First-principles data

compound, system, method, remark, ¹⁷O quadrupolar coupling constant C_Q [MHz]
amorphous InGaZnO4 of low density (5.24 g/cm³), "O atom (bonded to 2 In and 1 Ga; 2.80 Å from the defect) at an O vacancy holding two H (charge 0; as two H on metals; the missing O was bonded to 1 In, 1 Ga and 1 Zn; nearest metals Ga at 1.7 Å, Zn at 1.8 Å, In at 2.7 Å, Zn at 2.8 Å and In at 3.5 Å)", LAK on r2SCAN geometries, such values missed their lab check; a learned potential made the glass, 4.73